With PBEsol, we obtain for PbGe [Imm2] (on the lattice of SnGe) a density of states within about 0.2 eV of the Fermi level of 0.122 states/eV per atom.
With PBEsol, we obtain for ordered Ta0.5Nb0.5Ni [P4/mmm] (in the unit cell of TaNbRu2) a mean distance to the nearest neighbour of 2.686 Å and a mean distance from the Ni site to its 13 nearest neighbours of 2.852 Å.
Calculations on ordered Rb2PdSe0.5S1.5 [Cm] with r2SCAN+D3(BJ) (remark: doubtful: it includes the strain energy of another functional's geometry) yield an energy of mixing from Rb2PdS2 and Rb2PdSe2 in the Immm structure of 4.174 meV/atom.
With PET-OMat-S (machine-learned potential), we obtain for ordered Sn0.25Si0.25Ge0.5 [P3m1] (+3% uniaxial deformation along [1-100]) a volume of 26.3 Å³ per atom.
Calculations on ordered Sr0.5Ca0.5AuZn [P-3m1] with PBEsol yield a resistivity times mean free path, ρλ (along c) of 34.91 10⁻¹⁶ Ω m².
Calculations on CuZrP2 (copper zirconium phosphide) [P4/nmm] with LDA yield a volume of 14.4 Å³ per atom.
Calculations on Ta2MoO8 (tantalum molybdenum oxide) [Cmm2] (in the unit cell of V2MoO8) with HSE06 yield a computed band gap of 2.92 eV.
With r2SCAN+D3(BJ), we obtain for CsLiZnTe2 [I-4m2] a static dielectric constant of 9.6.
With r2SCAN, we obtain for CdZn5S4Se2 [P3m1] a lowest optical phonon at the zone centre (negative if imaginary) of 31.41 cm⁻¹, a mean electronic relative permittivity of 5.765 and a long-wavelength refractive index (mean over directions) of 2.401.
Calculations on ordered In0.5Ga0.5P0.5Sb0.5 [Pmm2] (under uniaxial strain of +3% in the [100] direction, other dimensions fixed) with PBEsol (remark: without LO-TO splitting) yield a highest zone-center phonon of 296 cm⁻¹.
Calculations on ordered In0.25Al0.75Te [P63mc] with TASK yield a computed smallest direct gap of 2.607 eV.
With PET-OMAD-S (machine-learned potential), we obtain for ordered Cs0.5Rb0.5Br0.75I0.25 [Cmmm] a volume of 45.6 Å³ per atom.
Calculations on SrBO3 [P1] with MACE-MPA-0 (machine-learned potential) yield a bulk modulus of 57 GPa.
Calculations on RbRhS2 (rubidium rhodium sulfide) [R-3m] with PBEsol yield an elastic constant C33 of 93.43 GPa, an elastic constant C44 of 38.02 GPa, a Poisson's ratio (Hill average) of 0.270, a longitudinal speed of sound in a polycrystal of 4.927 km/s, a transverse speed of sound in a polycrystal of 2.764 km/s and an elastic Debye temperature of 335.3 K.
With r2SCAN, we obtain for Y4Te3Se4 [C2/m] a highest zone-centre vibration of the computed cell of 208.1 cm⁻¹.
Calculations on Sn2PtS3Se3 [Cm] (at 3 GPa) with r2SCAN+rVV10 yield a volume of 21.4 Å³ per atom.